In7GeO12 [R-3, no. 148]; r²SCAN; formation enthalpy -1.77 eV atom⁻¹
(SF3)(BF4) [R3, no. 146]; optB86b-vdW; formation enthalpy -2.24 eV atom⁻¹; vs experiment: (SF3)(BF4) (phase not stated): formation enthalpy = -2025 kJ/mol (298 K)
UWO6 [R-3, no. 148]; r2SCAN+U; formation enthalpy -2.72 eV atom⁻¹
GeW2O6 [C2/c, no. 15]; r2SCAN+U; formation enthalpy -1.90 eV atom⁻¹